First-principles data

1. AuYCaSe3 (space group P2_1/m, no. 11): r2SCAN E_form -1.6 eV atom⁻¹
2. SnB2O3F2 (space group P31m, no. 157): r2SCAN mean Bader atomic volume of tin 20.1 Å³, mean Bader atomic volume of boron 1.1 Å³, mean Bader atomic volume of oxygen 12.4 Å³, mean Bader atomic volume of fluorine 12.2 Å³
3. YSeF (space group P4/nmm, no. 129): r2SCAN elastic constant C11 168 GPa, elastic constant C12 72.1 GPa, elastic constant C13 70.6 GPa, elastic constant C33 136 GPa, elastic constant C44 53.3 GPa, elastic constant C66 74.5 GPa
4. InPtF6 (space group P-1, no. 2): r2SCAN absolute value of the spin moment μS at the Pt site (SOC included) 0.53 Bohr magnetons
5. ZrCo4Ni (space group F-43m): r2SCAN Zr 4d orbital occupancy per atom 3.3, mean energy of the filled zirconium 4d states measured from the Fermi level -2.86 eV, Co 3d orbital occupancy per atom 7.8, mean energy of the filled cobalt 3d states measured from the Fermi level -2.94 eV, Ni 3d orbital occupancy per atom 8.8, mean energy of the filled nickel 3d states measured from the Fermi level -1.98 eV
6. parakeldyshite (Na2ZrSi2O7) (space group P-1): r2SCAN effective mass of holes in a direction inclined at 14° to [11−1] 2.3 m₀, valence-band hole effective mass at an angle of 18° to a 3.4 m₀, hole effective mass at 20° from the b axis 13 m₀
7. (O2)PbF5 (space group P-1): r2SCAN+rVV10 DOS effective mass md* of the conduction band 10 m₀, effective density of states at the conduction band edge at 300 K 8.1e+20 cm^-3, splitting between the lowest CB and the next like-spin CB 1.97 eV, energy separation to the opposite-spin conduction band minimum 0.58 eV, mh* 15 m₀, mdh* 11 m₀
8. Nb25S48 (space group Cm, no. 8): r2SCAN magnetic moment 0.0 μ_B/atom